Calculated properties

* HfF4 (-111), ligand transfer F* + HCl → Cl* + HF, which hands Cl to a top Hf atom (originally bonded to 6 F), 1.78 nm² supercell: ωB97M-V//r2SCAN+rVV10 (remark: not checked against measurements) energy of the most stable bound configuration located relative to reactants at infinite separation -0.52 eV, energy change from the most tightly bound state found to the separated products 0.73 eV
* 5-fold site on the ScF3(100) surface, ligand transfer F* + HI → I* + HF, which hands I to a top Sc atom (originally bonded to 5 F), 1.62 nm² supercell: r2SCAN+rVV10 (remark: not checked against measurements) energy of the most stable bound configuration located relative to reactants at infinite separation -1.41 eV, energy change from the most tightly bound state found to the separated products 1.41 eV